Simulation summary

compound & method & remark & electron barrier [eV] & hole barrier [eV] \\
\hline
Pm-3m NiAl(110)/Fm-3m NiO(100) Schottky contact & r²SCAN+rVV10 with HSE06 band edges & this method failed a lab check: a barrier's change between two metals on one substrate & 2.54 & 2.08 \\
Fm-3m Ag(100)/R-3m Ca2AsI(10-14) Schottky contact, coincidence cell 3 & r²SCAN+rVV10 with HSE06 band edges & this method failed a lab check: a barrier's change between two metals on one substrate & 1.01 & 1.09 \\
Au(111) contact to monolayer PdSe2 & r²SCAN+rVV10 with HSE06 band edges & this method failed a lab check: a barrier's change between two contacts, against spectra & 0.869 & 1.38 \\
Im-3m Nb(110)/Pnma TaVO5(100) Schottky contact & r²SCAN+rVV10 with HSE06 band edges & this method failed a lab check: a barrier's change between two metals on one substrate & 0.0916 & 3.41 \\
Fm-3m Ca(111)/P-6m2 InSe(0001) Schottky contact & r²SCAN+rVV10 with HSE06 band edges & this method failed a lab check: a barrier's change between two metals on one substrate & 0.952 & 0.149 \\
Cmcm ZrSi2(010)/Fd-3m Gd2Ti2O7(100) Schottky contact & r²SCAN+rVV10 with HSE06 band edges & this method failed a lab check: a barrier's change between two metals on one substrate; 4f levels left out & 0.424 & 4.07 \\
Im-3m V(110)/F-43m GaN(110) Schottky contact & r²SCAN+rVV10 with HSE06 band edges & this method failed a lab check: a barrier's change between two metals on one substrate & 0.526 & 2.48 \\
Fm-3m NiSi2(111) on I-42d MgSiAs2(110) & r²SCAN+rVV10 with HSE06 band edges & this method failed a lab check: a barrier's change between two metals on one substrate & 0.564 & 1.19 \\
C2/m Ni3Sn4(001)/P-4m2 InGaAs2(100) [zincblende (110)] Schottky contact & r²SCAN+rVV10 with HSE06 band edges & this method failed a lab check: a barrier's change between two metals on one substrate & 0.275 & 0.284 \\
Fm-3m ThN(110)/Cmm2 V2MoO8(010) Schottky contact & r²SCAN+rVV10 with HSE06 band edges & this method failed a lab check: a barrier's change between two metals on one substrate & -0.329 & 2.28 \\
Im-3m Nb(111) on C2/c Y2SiO5(11-1), fit 2 & r²SCAN+rVV10 with HSE06 band edges & this method failed a lab check: a barrier's change between two metals on one substrate & 1.82 & 4.74 \\
monolayer ZrNCl on Pt(111) & r²SCAN+rVV10 with HSE06 band edges & this method failed a lab check: a barrier's change between two contacts, against spectra & 0.667 & 2.21 \\
PtTe2 contact to monolayer WSe2 & r²SCAN+rVV10 with HSE06 band edges & this method failed a lab check: a barrier's change between two contacts, against spectra & 0.878 & 0.871 \\
P63/mmc Re(10-11) on Cmcm Ta3N5(110) & r²SCAN+rVV10 with HSE06 band edges & this method failed a lab check: a barrier's change between two metals on one substrate & 0.188 & 2.05 \\
C2/m CuAl(11-2)/Pbam Ca2SnO4(010) Schottky contact & r²SCAN+rVV10 with HSE06 band edges & this method failed a lab check: a barrier's change between two metals on one substrate & 1.38 & 3.09 \\
Fm-3m Au(111)/R-3m MgCN2(01-12) Schottky contact & r²SCAN+rVV10 with HSE06 band edges & this method failed a lab check: a barrier's change between two metals on one substrate & 3.33 & 1.69 \\